Calculated properties

Formula & Case & Functional & Remark & Result \\
\hline
short-circuited Pt(111)/wurtzite Al$_{0.86}$Sc$_{0.14}$N(0001)/Pt(111) capacitor & 8 cation layers thick, ordered alloy with minority cations in zigzag chains, fcc Pt strained to match the film, abrupt interfaces, single domain & PBEsol on r2SCAN+rVV10 geometries & not checked against measurements & electric field across the film thickness (negative when opposing the polarisation) 1.2 MV/cm \\
gaseous VO(OiPr)3 & name: triisopropoxooxovanadium & B2GP-PLYP-D3(BJ)//ωB97X-D3(BJ) & not checked against measurements & adiabatic ionization potential 8.97 eV; electron affinity (vertical) -0.38 eV; adiabatic electron affinity E$_{ea}$ 0.87 eV; E(neutral) − E(anion) at the anion's equilibrium geometry 1.67 eV \\